Q: What does GGA-PBE give for the (111) surface of Sr2CoH6 (space group Fm-3m) (12.9 Å film)?
A: The surface energy is 0.49 J/m2.

Task: estimate the GGA-PBEsol result for the (0001) surface of rhombohedral Ni3S2 (7.0 Å film).
Answer: surface energy 1.54 J/m2

Task: estimate the GGA-PBE result for the (010) surface of Cl3Y2 (space group C2/m, No. 12) (7.7 Å film).
Answer: surface energy 0.58 J/m2

Q: What does DFT-LDA give for the (010) surface of CGeSi2 (space group Cm, No. 8) (5.1 Å film) (remark: doubtful: it includes the strain energy of another functional's geometry)?
A: The surface energy is 1.45 J/m2.

Q: What does r2SCAN meta-GGA give for the (010) surface of As3Nb2P (space group Cm, No. 8) (6.7 Å film)?
A: The surface energy is 1.68 J/m2.

Task: estimate the GGA-PBEsol result for the (100) surface of GePdPtSi (space group Pmn2_1, No. 31) (3.6 Å film).
Answer: surface energy 1.22 J/m2

Q: What does GGA-PBE give for the (11-20) surface of HfN2Ta (space group P-6m2, No. 187) (9.1 Å film)?
A: The surface energy is 2.31 J/m2.

Q: What does GGA-PBE give for the (11-20) surface of N2W (space group P6_3/mmc, No. 194) (8.7 Å film) (remark: doubtful: it includes the strain energy of another functional's geometry)?
A: The surface energy is 3.43 J/m2.

Task: estimate the r2SCAN meta-GGA result for the (110) surface of ZnO (space group P42/mnm) (13.7 Å film).
Answer: surface energy 1.13 J/m2

Task: estimate the DFT-LDA result for the (100) surface of AsInPd2 (space group Pmn2_1, No. 31) (3.5 Å film).
Answer: surface energy 1.09 J/m2

Task: estimate the MEAM (force field) result for the (10-11) surface of AlCo (space group R-3m, No. 166) (7.0 Å film).
Answer: surface energy 1.35 J/m2

Q: What does MEAM (force field) give for the (110) surface of Co (space group Fm-3m, No. 225) (5.0 Å film)?
A: The surface energy is 2.24 J/m2.
Experimentally, Co (Fm-3m) has a mean surface energy of 2.282 J/m² (high temperature, near melting point).